Simulation summary

LaBN2 [P-1], gap: HSE06, wavelength: 589, thickness: 500
functional: r²SCAN
theoretical Kane energy at the minimum direct band gap: 0.02 eV